When an O atom (bonded to 1 In, 1 Ga and 1 Zn; 2.41 Å from the defect) at an O vacancy holding two H (charge 0; as two H on metals; the missing O was bonded to 1 In, 1 Ga and 2 Zn; nearest metals Ga at 1.9 Å, Zn at 2.2 Å, In at 2.4 Å, Zn at 2.5 Å and Ga at 3.5 Å) in amorphous InGaZnO₄ quenched at 3 K/ps is calculated with LAK on r2SCAN geometries (remark: such values missed their lab check; a learned potential made the glass), the ¹⁷O quadrupole coupling C_Q (eQV_zz/h) is 5.19 MHz.